Simulation summary

## Au₃BMg in Pm-3m, no. 221
HSE06 results
remark: doubtful: it includes the strain energy of another functional's geometry
enthalpy of formation: 0.0 eV per atom

## CdH₅Rb₃ in I4/mcm, no. 140, (001)-plane biaxial strain: +1.6%
revM06 results
calculated direct gap Eg,dir: 5.726 eV

## AgLaO₃ in Ama2, no. 40
r²SCAN results
enthalpy of formation: -2.0 eV per atom

## AlInZr₂ in I-4m2, no. 119
rev-vdW-DF2 results
average DOS within approximately ±0.2 eV of the Fermi level: 0.604 states/eV per atom
⟨vF⟩: 3.213 10⁵ m/s

## O₈SiSr₆ in Fm-3m, no. 225
r²SCAN results
enthalpy of formation: -2.9 eV per atom

## CuS₃Sn in R-3, no. 148, uniaxially strained by -2.25% along [0001], zero transverse strain
rVV10 results
average DOS within approximately ±0.2 eV of the Fermi level: 0.813 states/eV per atom
strain energy: 1.268 meV atom⁻¹
uniaxial stress (tension positive): -0.881 GPa

## NaCdSb in P63/mmc
r²SCANh results
calculated direct gap Eg,dir: 0.848 eV

## magnesium carbodiimide in R-3m, no. 166, sheared by +1.5% between the [11-20] and [1-100] axes
r²SCAN results
remark: without LO-TO splitting
top zone-centre optical mode: 2142 cm^-1

## BaMg2AsBi in P3m1
r²SCAN results
remark: without LO-TO splitting
top zone-centre optical mode: 258 cm^-1

## CsILi₂Te in I4mm, no. 107
r²SCAN results
atomic volume: 34 A^3/atom

## Hg₂MgSe₂Te in Cmc2₁, no. 36
LDA results
remark: doubtful: it includes the strain energy of another functional's geometry
enthalpy of formation: -0.5 eV per atom

## NbNi₃ in Pmmn, no. 59
LDA (VWN) results
average DOS within approximately ±0.2 eV of the Fermi level: 0.652 states/eV per atom

## InAl4P4As in R3m, +2% uniaxial strain along [1-100]
r²SCAN results
mean lateral strain ε_lat: -0.489 %

## AgCu₂Sn in Ama2, no. 40
r²SCAN results
electron-phonon coupling constant λ: 0.394
conduction-electron mean free path at room temperature: 10.97 nm

## MgLu2C2 in P-3m1
PET-OMat-S (machine-learned potential) results
remark: without LO-TO splitting
top zone-centre optical mode: 446 cm^-1

## Ga₄Mn in Im-3m, no. 229, under 8 GPa
MACE-MPA-0 (machine-learned potential) results
maximum phonon frequency at Γ (simulation cell): 308.1 cm^-1